First-principles data

crystal, space group, system, method, result
Na7Ca2Pd, "Cmcm, No. 63", -, "r2SCAN, for the best-conducting or the mean polarisation", energy ħω_pl of the lowest plasma resonance (highest-conductivity or mean polarisation) 6.68 eV
Mg2Ti3O8, P63mc, -, r2SCANh, calculated minimum direct band gap 4.22 eV; crystal density 3.79 g/cm³; energy above the lowest-energy combination of other phases 50 meV/atom
PdPt4S5, P42/mmc, temperature: 300, r2SCAN meta-GGA, "phonon thermal conductivity κ_ph in the direction where it is highest, from the Boltzmann equation with r2SCAN at 300 K 52.99 W/m-K; mean κ_lat at 300 K with no phonon–isotope scattering (r2SCAN phonon BTE) 47.14 W/m-K; four-phonon contribution to the total scattering rate of heat-carrying phonons at 300 K (BTE, r2SCAN) 9.0 %; MFP below which phonons contribute 50% of κ_lat at 300 K (r²SCAN, BTE) 147.1 nm; phononic thermal conductivity κ_ph parallel to the crystallographic a axis at 300 K from the BTE at the r2SCAN level 52.99 W/m-K; b-axis lattice thermal conductivity at 300 K from the Boltzmann transport equation with r2SCAN 52.99 W/m-K"
In2S3, R-3c, -, DD-r2SCANH with spin-orbit coupling, difference between the lowest direct and fundamental band gaps (E_dir − E_g) in DD-r2SCANH 0.23 eV
Sn4GeSbI, F222, (013) surface, r2SCAN meta-GGA, surface energy per unit area 0.25 J/m^2
CuScO3, "R3c, No. 161", -, r2SCAN+U, G 78 GPa; Young modulus 204 GPa
BSO4F, "R3, No. 146", -, r2SCAN meta-GGA, volume per atom 12.4 Å³/atom
Ca2FeOsO6, "Cm, No. 8", -, r2SCAN+U, volume per atom 11.4 Å³/atom
Zn2AsN3, "Cmc21, No. 36", -, G0W0 from r2SCAN, calculated smallest vertical QP gap minus fundamental QP gap (G₀W₀ without e–h interaction) 0.12 eV
DyMg2Rh3, "I4/mmm, No. 139", -, r2SCAN meta-GGA, "phonon-limited resistivity at 300 K along the most conductive direction (r2SCAN) 7.61 μΩ-cm; ρ_max/ρ_min over crystal directions in r2SCAN 1.77; resistivity due to phonon scattering at 77 K, calculated with Ziman's formula 1.58 μΩ-cm; temperature coefficient of the phonon-limited resistivity at 300 K in r2SCAN 0.355 % per K; r2SCAN Drude scattering time τ at 300 K 25.0 fs; Drude plasma frequency calculated with r2SCAN 4.69 eV"
Mn2FeH5, P4/nmm, -, r2SCAN meta-GGA, crystal density 4.85 g/cm³; energy above the lowest-energy combination of other phases 71 meV/atom; atomisation energy per atom 2.88 eV per atom; total density of states (TDOS) at E_F 0.09 per eV per atom
CsInSb2As2, "C2, No. 5", "temperature: 600, bands: hse06, carriers: electrons, doping: 19", "strained cells' levels (r2SCAN, without spin-orbit coupling)", electron deformation potential 1.8 eV
ZrNbN, P4/nmm, -, r2SCAN meta-GGA, crystal density 7.72 g/cm³; energy above the lowest-energy combination of other phases 20 meV/atom; atomisation energy per atom 6.92 eV per atom; total density of states (TDOS) at E_F 0.64 per eV per atom
KGaTe2, "I4/mcm, No. 140", -, r2SCAN+rVV10, crystal density 4.80 g/cm³; energy above the lowest-energy combination of other phases -54 meV/atom; atomisation energy per atom 3.08 eV per atom
ZnI2Cl, "C2, No. 5", -, r2SCANh, calculated minimum direct band gap 2.94 eV; calculated band gap including spin-orbit coupling 2.58 eV; crystal density 3.87 g/cm³; energy above the lowest-energy combination of other phases 11 meV/atom
Hg3V2O6(100) surface, "P21/c, No. 14", -, r2SCAN meta-GGA, surface energy per unit area 0.33 J/m^2